Relaxed structures from a DFT study of a free-standing 0.42 nm diameter [111] nanowire of TaN (Fm-3m); 10 atoms per repeat

They can include metastable forms, forms that only their symmetry keeps from distorting, and reference structures, such as a clean host or a free molecule. Many lattices were held, and may come from another functional.

A wire (5 N and 5 Ta atoms), relaxed in PBEsol:
10
Lattice="7.6204 0 0 0 14.8 0 0 -7.4 12.8172" pbc="T F F"
N 1.258 3.897 4.821
Ta 4.951 4.156 4.921
N 3.81 2.879 5.935
Ta 2.577 4.664 5.897
N 6.214 4.916 6.212
Ta 0 3.548 6.321
N 6.363 2.423 7.373
Ta 2.669 2.639 7.548
Ta 5.043 3.739 7.499
N 1.407 4.138 7.56

A wire (5 N and 5 Ta atoms), relaxed in r2SCAN:
10
Lattice="7.6204 0 0 0 14.8 0 0 -7.4 12.8172" pbc="T F F"
N 1.252 3.895 4.819
Ta 4.941 4.169 4.92
N 3.81 2.863 5.926
Ta 2.576 4.666 5.89
N 6.218 4.921 6.204
Ta 0 3.554 6.324
N 6.368 2.421 7.372
Ta 5.045 3.733 7.505
Ta 2.679 2.645 7.559
N 1.402 4.133 7.568
